Simulation summary

Pb4SnSe3Te2 (R3m) by r2SCAN+rVV10 (remark: doubtful: it includes the strain energy of another functional's geometry) -> E_f -0.54 eV/atom
PtTe (R-3m), neutral vacant Te site, 28-atom simulation cell by rev-vdW-DF2 -> avg. 1NN radial relaxation around the defect (+ outward, − inward) -0.014 angstrom, max. displacement of host atoms 0.200 angstrom
GaIn3N4 (P-43m), Mg substituting for Ga, 1 in 4 by DFT (PBEsol) -> cell length a 4.870 angstrom, average distance from the dopant site to its 4 nearest neighbors 2.096 angstrom, change in cell volume per atom 0.869 %
SnSSe (P3m1), 2D sheet, 4-layer stack by PBE+D3(BJ) -> EA 5.60 eV
TiMoN2 (P-3m1) by PET-MAD-S 1.6 (machine-learned potential) -> cell volume per atom 9.9 Å^3/atom
HfZr5C2N4 (Pm) by DFT (PBEsol) -> average DOS within approximately ±0.4 eV of the Fermi level 0.280 states/eV per atom, energy of mixing ΔE_mix (reference states: Hf3CN2 and Zr3CN2, both in space group P21/m) -1.017 meV per atom
TiCo2Mn (Fm-3m), neutral Co-on-Mn antisite defect, 32-atom host supercell, chemical potentials taken from the elemental phases by DFT-LDA -> E_f 0.19 eV
Ga4AlSb5 (Imm2) by DFT (PBE) -> cell volume per atom 30.1 Å^3/atom